| formula | space group | method | crystallographic density Dx [g/cm^3] | decomposition energy ΔEd (compound minus competing phases) [meV atom⁻¹] | cohesive energy per atom [eV per atom] | observed |
|---|---|---|---|---|---|---|
| K₃Na(SO₄)₂ | P3̄m1, #164 | DFT-PBE | 2.55 | -1 | 4.33 | density 2.697 g/cm³ (glaserite) |